C$_8$H$_6$O$_5$Zn (space group Pca2$_1$) | r²SCAN+SOC | r2SCAN band gap with spin-orbit coupling: 3.89 eV
K3NaO(NO2)2 (space group Immm) | r²SCAN+SOC | r2SCAN band gap with spin-orbit coupling: 0.67 eV
Li3CuZr2S6 (space group C2/m) | r²SCAN+SOC | r2SCAN band gap with spin-orbit coupling: 0.64 eV
Li$_7$Ca$_2$CuN$_4$ (space group Imm2) | r²SCAN+SOC | r2SCAN band gap with spin-orbit coupling: 0.56 eV
LuCuZrS$_4$ (space group Imma) | r²SCAN+SOC | r2SCAN band gap with spin-orbit coupling: 0.07 eV
C$_5$H$_7$NO$_5$S (space group P2$_1$/c) | r²SCAN+SOC | r2SCAN band gap with spin-orbit coupling: 4.78 eV
ordered SnAs$_{0.5}$P$_{0.5}$ (space group R3m) | r²SCAN+SOC | r2SCAN band gap with spin-orbit coupling: 0.68 eV
K$_2$SeS$_2$O$_6$ (space group P2$_1$/c) | r²SCAN+SOC | r2SCAN band gap with spin-orbit coupling: 3.51 eV